Simulation summary

MoNiP2 (Pnma) was studied in r²SCAN, where its unscreened Drude plasma energy equals 2.93 eV, its unscreened plasma energy (minimum over polarisation directions) equals 2.08 eV, its lowest-energy plasmon equals 22.05 eV, its solar absorptance αs (opaque) equals 48 %, its visible transmittance T_vis at a film thickness of 10 nm equals 21 % and its width of the photon-energy range with hyperbolic dispersion equals 0.00 eV.